Computed values

perovskite SrZrO$_3$ supercell of 8 formula units with 1 Sr replaced by La and another 1 by Li, lowest arrangement found, stress-free, space group Pm, pseudocubic axes a ≤ b ≤ c by r2SCAN+rVV10 (remark: not checked against measurements; includes local shifts around the defects) → average Zr polar off-centering along a 0.027 angstrom, site-averaged Zr polar displacement δ$_b$ 0.000 angstrom, site-averaged Zr polar displacement δ$_c$ 0.052 angstrom
(111)-oriented SrZrO$_3$/BaZrO$_3$ perovskite superlattice, 1 and 1 cation planes in turn, stress-free, space group Pmn21, pseudocubic axes a ≤ b ≤ c by LDA (remark: not checked against measurements) → average Zr polar off-centering along a 0.000 angstrom, site-averaged Zr polar displacement δ$_b$ 0.011 angstrom, site-averaged Zr polar displacement δ$_c$ 0.011 angstrom